Simulation summary

## OH-terminated α-cristobalite SiO<sub>2</sub>(101) with 4.9 single Si-OH groups per nm², band of the Si-O stretch of O bonded to Ru and Si (one mode per cell) at the reacting site after the step O-H* + RuCp2 → O-Ru(C5H5)* + CpH, 1.6 nm² supercell
r2SCAN+rVV10 results
remark: not checked against measurements; the product may have lower forms
infrared intensity I<sub>⊥</sub> (per cell, field perpendicular to the surface plane): 240 km/mol